Computed values

WC predicts that PAsO4 (space group Cmcm, orthorhombic) (remark: doubtful: it includes the strain energy of another functional's geometry) has a heat of formation of -1.64 eV atom⁻¹.